Calculated properties

Compound; Space group; System; Theory; Remark; Result
bare Mo(110) surface; -; "reaction Mo(NMe2)4 → C8H23MoN4* + H* (by C-H scission; Mo(NMe2)4 = tetrakis(dimethylamido)molybdenum) at a full inhibitor layer of aniline (bound by aniline → C6H6N* + ½ H2; 2.6 per nm²), less one molecule per cell,, 1.54 nm² slab cell, gas phase at 10 Pa"; transition-state theory on optB88-vdW//r2SCAN+rVV10; "not checked against measurements; its electronic state is in doubt; with estimated vibrations"; log10 k_fwd (k_fwd in s⁻¹, adsorbed reactant) at 250 °C 4.1
amorphous indium gallium zinc oxide with an atomic ratio of In:Ga:Zn = 1:3:2; -; "O vacancy (charge +1; the missing O was bonded to 1 In and 2 Ga; nearest metals Ga at 1.8 Å, Ga at 1.8 Å, In at 2.5 Å, Ga at 3.0 Å and Zn at 3.2 Å)"; HSE06 on r2SCAN geometries; "not checked against measurements; a learned potential made the glass; this form is never the stable one in HSE06"; "rms EPR linewidth ΔB_rms (whole pattern, In, Ga and H hyperfine structure) 47.8 mT; second-moment width √M_2 of the full In, Ga and H ESR hyperfine envelope omitting the nucleus with the largest share of M_2 27.5 mT; spin participation ratio (as a fraction of a cell of about 170 atoms) 0.044"
alpha-quartz SiO2; P3221; C on Si's site next to a vacancy of O, charge -2, atom: Si with 3 O at 1.66 to 1.71 Å and 1 C at 1.82 Å, 1.3 Å from the defect; HSE06 ΔSCF on r2SCAN geometries; "such values missed their lab check; the frozen core may make Si's shifts 10 to 20% too large"; Si 2p core-level binding energy shift from the defect-free crystal -3.21 eV
Hf(NMe2)4 adsorbed on β-Si3N4(0001) with 6.0 OH and 6.0 NH per nm²; -; 0.67 intact molecules per nm²; CCSD(T)-corrected RPA+rSE//r2SCAN+rVV10; "not checked against measurements; the cluster correction is less sure than usual; the surface is metastable, as it has a lower form; at best metastable, as a reacted form is lower in r2SCAN+rVV10"; energy of adsorption, negative when adsorption is favorable -0.84 eV
Si(111) bearing one H per top Si atom, following adsorption of 1.7 H per nm²; -; reaction H(g) → H(surface), cell area 1.15 nm²; r2SCAN+rVV10; "this method missed its lab check on metals; a rebuilt layer, which a real surface needn't reach"; ΔE_r averaged over coverage from 0 to this value -2.05 eV
O dangling bond (backed by one Si) near the interface of amorphous SiO2 on monolayer MoS2; -; a-SiO2 side of interface 1, d = 0.5 Å; r2SCAN+rVV10; "one site in one model; includes a wider rearrangement of the stack; not converged with the cell's size; the same calculation in HSE06 missed its lab check"; effective correlation energy U (negative for negative-U behavior), charge state 0 -0.21 eV
reaction Ru(dmbd)(CO)3(g) + 1/2 (CH3)3CNH2(g) → Ru(s) + 3/2 dmbd(g) + 3/2 CO2(g) + 1/2 HCN(g); -; dmbd: 2,3-dimethylbutadiene; CCSD(T) with measured sublimation enthalpies; -; reaction enthalpy at 298 K 0.85 eV
amorphous gallium-zinc oxide (5:1 Ga:Zn); -; O atom (bonded to 2 Ga and 1 Zn at 1.88 to 1.92 Å), undefected host, quenched structure no. 2; LAK on r2SCAN geometries; "such values missed their lab check; a learned potential made the glass"; ¹⁷O QCC (C_Q) 3.59 MHz
V_Si near the Si4O5N2/Si(001) interface; -; 0.6 Å from interface 2 into the Si, bonds to 2 O and 2 Si; hybrid DFT (HSE06); one site in one model; "total spin magnetisation in charge state +2 0.00 μ_B; shortest O-Si internuclear distance across the vacancy with the defect in charge state +2 1.57 Å"
hydroxylated monoclinic HfO2(-111), with 2.3 terminal OH and 2.3 bridging OH per nm²; -; "surface Hf atom (bonded to 7 O; 1.6 Å below the adsorbate-free surface's top heavy atom) beside intact adsorbed CO, coverage 0.76 per nm²"; r2SCAN on r2SCAN+rVV10 geometries; -; "ground-state Bader charge of Hf 2.68 e; Bader charge of Hf with the core hole (hole charge included) 2.82 e"
α-Al2O3; R-3c; Rh on Al's site, in its lowest form at each charge; hybrid DFT (HSE06); not checked against measurements; "acceptor level (0/-) above E_v 5.37 eV; linear pressure coefficient of ε(0/-1) − E_VBM 25 meV/GPa; pressure derivative of the (0/-1) level depth below the conduction-band minimum 26 meV/GPa"
wurtzite AlN with 33.3% Gd on the cation sublattice; -; (0001) film, biaxial strain ε = +3%, one Al32Gd16N48 quasirandom cell, no domain walls; DFT (PBEsol); not checked against measurements; "e33 2.47 C/m2; e31 -0.62 C/m2; e15 -0.24 C/m2; e31,f -2.00 C/m2"